Calculated properties

- Sc2IrGa8 (space group P4/mmm, #123): DFT (r2SCAN) Sc 3d partial density of states at the Fermi level per eV per Sc atom 0.46, Ir 5d partial density of states at the Fermi level per eV per Ir atom 0.30, Ga 4s partial density of states at the Fermi level per eV per Ga atom 0.072, Ga 4p partial density of states at the Fermi level per eV per Ga atom 0.20